GaInS6Sc2 [Cm], +1% biaxial strain parallel to (001) by PET-OMat-S (machine-learned potential) → average volume per atom 22.7 Å^3/atom